Calculated properties

Ba16Co15O48Pb (space group P-1) / r²SCAN+U / shear modulus G: 24 GPa / elastic modulus: 66 GPa
F7K3Zn2 (space group I4/mmm) / r²SCAN+rVV10 / shear modulus G: 29 GPa / elastic modulus: 76 GPa
CoGe2Hf (space group P4/nmm) / r2SCAN / shear modulus G: 76 GPa / elastic modulus: 191 GPa
CoNZr3 (space group Cmcm) / r2SCAN / shear modulus G: 89 GPa / elastic modulus: 225 GPa